hexagonal Mg [P63/mmc], extrinsic stacking fault (ESF) on (0001)
functional: RPBE on r2SCAN geometries
remark: not checked against measurements
fault energy: 52.2 mJ/m²

cubic Si [Fd-3m], (111) intrinsic stacking fault
functional: r2SCAN with an RPA correction
fault energy: 63.2 mJ/m²

hexagonal AlN [P63mc], I1 stacking fault on (0001), free-electron density of 10×10²⁰ /cm³
functional: HSE06 on r2SCAN geometries
remark: not checked against measurements; the cell has little or no gap
fault energy: -13.8 mJ/m²

cubic Cu [Fm-3m], (111) coherent twin boundary, 2% in-plane biaxial tension (strain)
functional: LDA on r2SCAN geometries
remark: not checked against measurements
fault energy: 28.7 mJ/m²

cubic Ta [Im-3m], (112) coherent twin boundary, laterally shifted from the ideal geometry, 3% out-of-plane compression, constant-stress work term included
functional: PBEsol on r2SCAN geometries
remark: not checked against measurements
fault energy: 300 mJ/m²

hexagonal Zr [P63/mmc], (10-11) coherent twin boundary
functional: RPBE on r2SCAN geometries
remark: not checked against measurements
fault energy: 111 mJ/m²

CdTe [F-43m], antiphase boundary on (110), after sliding sideways from the ideal structure, under 3% tensile strain along the plane's normal, counting the work against that constant stress
functional: HSE06 on r2SCAN geometries
remark: not checked against measurements
fault energy: 971 mJ/m²

intrinsic SF on (111) in random-alloy ZB Ga0.75Al0.25Sb, unsegregated
functional: HSE06 on r2SCAN geometries
remark: the same calculation in r2SCAN missed its lab check
fault energy: 37.4 mJ/m²

cubic GaSb [F-43m], (111) intrinsic stacking fault
functional: HSE06 on r2SCAN geometries
fault energy: 43.8 mJ/m²

cubic PbSe [Fm-3m], cation-plane coherent twin interface on (111)
functional: HSE06 on r2SCAN geometries
remark: not checked against measurements
fault energy: 200 mJ/m²

hexagonal InN [P63mc], I1 stacking fault on (0001), ε⊥ = +3% (tension positive), energies as enthalpies at the resulting constant normal stress
functional: LDA on r2SCAN geometries
remark: not checked against measurements
fault energy: 24.8 mJ/m²

cubic ZnSe [F-43m], (111) intrinsic stacking fault, free-electron density of 2×10²⁰ /cm³
functional: LDA on r2SCAN geometries
remark: not checked against measurements
fault energy: 25.2 mJ/m²

SiC [F-43m], coherent twin boundary on (111), a rotation twin, under 2% compressive biaxial strain in the plane
functional: r2SCAN meta-GGA
remark: not checked against measurements
fault energy: -13.7 mJ/m²

cubic Ge [Fd-3m], (111) intrinsic stacking fault, 2% in-plane biaxial tension (strain)
functional: r2SCAN meta-GGA
remark: not checked against measurements
fault energy: 97.5 mJ/m²

intrinsic SF on (111) in random-alloy ZB Zn0.5Cd0.5Se, unsegregated
functional: PBEsol on r2SCAN geometries
remark: the same calculation in r2SCAN missed its lab check
fault energy: 8.3 mJ/m²

hexagonal Cd [P63/mmc], four-layer cubic inclusion on (0001), for the two interfaces together
functional: LDA on r2SCAN geometries
remark: not checked against measurements
fault energy: 152 mJ/m²